Q: What does r2SCAN, against HSE06's band edges give for a Ni_{Cu} center in CuNbO3 (No. 12)?
A: The donor energy level below the bottom of the conduction band is 1.07 eV, the deepest defect level measured from the nearest band edge is 1.07 eV, the acceptor level above the VBM is 1.77 eV, the defect capture barrier Eb (classical) is 0.39 eV and the acceptor-related photoluminescence band maximum ħω_max is 0.76 eV.

Task: estimate the r²SCAN result for LiNd2RuO6 (No. 14).
Answer: formation energy from the elements -2.7 eV per atom

Q: What does DD-RSH-CAM with spin-orbit coupling give for cadmium telluromolybdate (No. 113)?
A: The computed band-gap energy is 5.3 eV.
When it is measured, the band gap is 3.59 eV (tetragonal).

Task: estimate the r²SCAN result for a (10-14)-oriented surface of LaLuO2 (No. 166) (remark: on (10−14), nearest to La).
Answer: dissociative adsorption barrier of gas-phase H2 (r2SCAN) 0.046 eV

Task: estimate the r2SCAN+rVV10 result for the (11-20) surface of Zn2InGaO5 (P63/mmc).
Answer: E_vac − E_VBM (semilocal DFT) 6.26 eV and E_vac − E_CBM (semilocal DFT) 4.47 eV

Task: estimate the r²SCAN result for the (310) surface of HfGeO4 (I41/amd).
Answer: surface energy σ 1.2 J/m²

Task: estimate the r²SCAN result for a (100)-oriented surface of ZnMn2Se4 (No. 227).
Answer: surface energy σ 0.5 J/m²

Task: estimate the r2SCAN+rVV10 result for a (110)-oriented surface of Cu2BeSnTe4 (No. 82) (remark: may be polar).
Answer: surface energy σ 0.6 J/m²